DFT results

crystal & space group & functional & remark & top zone-centre optical mode [cm-1] \\
\hline
LuRbOS & R3m, no. 160 & MACE-MPA-0 (machine-learned potential) & without LO-TO splitting & 356 \\
BaSrF4 & R-3m & GGA-PBEsol & without LO-TO splitting & 311 \\